First-principles data

| Formula | Space group | System | Method | Remark | Result |
|---|---|---|---|---|---|
| α-aluminum oxide | R-3c | rhenium atom occupying an aluminum lattice site, lowest-energy configuration for each charge state | HSE | the supercell may bias an open shell's anisotropy; not checked against measurements | formation energy change ΔE_form at the VBM for defect charge +1 and a -1.5% hydrostatic change in cell volume 198 meV; formation energy change ΔE_form at the VBM for defect charge +1 and a +1.5% hydrostatic change in cell volume -190 meV; ΔE_form (-2% biaxial strain, (001) plane, q = +1, E_F at VBM) 475 meV; ΔE_form (+2% biaxial strain, (001) plane, q = +1, E_F at VBM) -249 meV; formation energy at -1% strain under [100] uniaxial stress relative to the unstrained crystal, charge state +1, energetically most favourable orientation, Fermi level at the valence band maximum 83 meV; formation energy at +1% strain under [100] uniaxial stress relative to the unstrained crystal, charge state +1, energetically most favourable orientation, Fermi level at the valence band maximum -44 meV |
| polar orthorhombic hafnia | Pca2_1 | carbon atom occupying an oxygen lattice site neighboring a nitrogen atom occupying an oxygen lattice site, lowest-energy configuration for each charge state | HSE | not checked against measurements | formation energy change ΔE_form at the VBM for defect charge +1 and a -1.5% hydrostatic change in cell volume 104 meV; formation energy change ΔE_form at the VBM for defect charge +1 and a +1.5% hydrostatic change in cell volume -116 meV; ΔE_form (-2% biaxial strain, (001) plane, q = +1, E_F at VBM) 601 meV; ΔE_form (+2% biaxial strain, (001) plane, q = +1, E_F at VBM) -612 meV; formation energy relative to the unstrained crystal at -1% strain under [100] uniaxial stress, charge +1, Fermi energy at the valence band edge 135 meV; formation energy relative to the unstrained crystal at +1% strain under [100] uniaxial stress, charge +1, Fermi energy at the valence band edge -141 meV |
| HfZrO4 | Pc | Sc on Hf's site next to W on Hf's site, an ordered alloy, in its lowest form at each charge | HSE | the supercell may bias an open shell's anisotropy; not checked against measurements | formation energy change ΔE_form at the VBM for defect charge -1 and a -1.5% hydrostatic change in cell volume -39 meV; formation energy change ΔE_form at the VBM for defect charge -1 and a +1.5% hydrostatic change in cell volume 40 meV; ΔE_form (-2% biaxial strain, (001) plane, q = -1, E_F at VBM) -120 meV; ΔE_form (+2% biaxial strain, (001) plane, q = -1, E_F at VBM) 83 meV; formation energy relative to the unstrained crystal at -1% strain under [100] uniaxial stress, charge -1, Fermi energy at the valence band edge -48 meV; formation energy relative to the unstrained crystal at +1% strain under [100] uniaxial stress, charge -1, Fermi energy at the valence band edge 41 meV |